| Compound | Space group | Case | Method | Remark | Result |
|---|---|---|---|---|---|
| alpha-GaN | - | In-H pair (In$_{\mathrm{Ga}}$–H$_{\mathrm{i}}$), spin-polarized, total moment 1 μB at charge state 0 and 0 μB at charge state -1, not the lowest-energy structure but a metastable one at charge state 0 | HSE06 | one charge is never the lowest (negative U); the pair isn't bound at some charges | (0/−) level relative to the valence band maximum 1.92 eV; (0/−) level's depth below the conduction band minimum 1.30 eV |
| bilayer of GaSe-type GaInSe2 (Se-In-Ga-Se from the bottom) on GaSe-type GaInSe2 (Se-Ga-In-Se from the bottom) in AbbA BaaB stacking | - | site order: bottom to top, uppercase = anion | rev-vdW-DF2 with spin-orbit coupling | not checked against measurements | calculated E$_{gap}$ 0.95 eV |
| wurtzite-phase Al$_{0.67}$Sc$_{0.33}$N (0001) layer between two grounded Ti-terminated TiN (111) contacts | - | 8 cation planes thick, ordered alloy with zigzag chains of the rarer cation, rock-salt TiN strained to fit the film, abrupt single-domain model, polarized from bottom to top, with one N vacancy in the layer of cation plane 4 from the bottom, one per 55 Å², neutral cell, planes counted from the interface that the polarization points away from | r2SCAN+rVV10 | not checked against measurements; the electrode is strained by up to 5.6% | plane-resolved DOS at E = E$_{F}$ in cation plane no. 1 0.050 per eV per cation; plane-resolved DOS at E = E$_{F}$ in cation plane no. 2 0.012 per eV per cation; plane-resolved DOS at E = E$_{F}$ in cation plane no. 3 0.0028 per eV per cation; plane-resolved DOS at E = E$_{F}$ in cation plane no. 4 0.00099 per eV per cation; plane-resolved DOS at E = E$_{F}$ in cation plane no. 5 0.00027 per eV per cation; plane-resolved DOS at E = E$_{F}$ in cation plane no. 6 0.00086 per eV per cation |
| NbAl$_{3}$ | #139 | Sb diffusion by exchange with a vacancy, Al-site substitutional–vacancy pair, vacancy also on the Al site | PBEsol on r2SCAN geometries | not checked against measurements | impurity–vacancy binding energy (positive if attractive) 0.75 eV |
| Al(100) surface carrying 0.8 adsorbed nitrogen atoms per nm², with no termination before adsorption | - | surface unit cell of 1.27 nm² | r2SCAN+rVV10 | a rebuilt layer, which a real surface needn't reach | number of back bonds broken in the simulation cell 1 |
| conversion of surface-bound HCHO to surface-bound CH$_{2}$ and one O adatom on Ir(111) with acac preadsorbed at an areal density of 3.1 nm⁻² | - | 1.61 nm² cell, acac: acetylacetonate | r2SCAN+rVV10//rev-vdW-DF2 | the same calculation in rev-vdW-DF2 missed its lab check on clean surfaces' barriers; the layer rearranges into a higher form than its reference, and a lower one may exist; the layer has a lower arrangement that the search missed; the barrier may be too high, as the path starts above the reactants' lowest state; the search may have missed a lower arrangement of the layer | E$_{a}$ from the adsorbed reactant 1.50 eV |
| NbAs | #109 | self-supporting film (orientation (001), thickness 2.95 nm), 20-atomic-layer slab, asymmetric termination, ordered O adsorption on the Nb-terminated top side at a coverage of 8.3 × 10¹⁴ atoms/cm² | RPBE on rescaled r2SCAN geometries | not checked against measurements | surface binding energy per adsorbed O atom with respect to ½ O$_{2}$ (negative if favourable, not ZPE-corrected) -3.70 eV |
| individual Fe adatom on the TiN(111) slab whose next-layer N sites are saturated with adsorbed NH | - | - | r2SCAN+rVV10 | an idealized termination | adatom–N bond length (shortest) at the most stable site 1.91 Å; vertical adatom height in the most favourable adsorption site, referenced to the clean surface's outermost atom -0.14 Å; atoms-in-molecules (AIM) charge at the lowest-energy site 0.89 e; absolute Hirshfeld spin moment of the adatom at its most stable site 3.03 μB |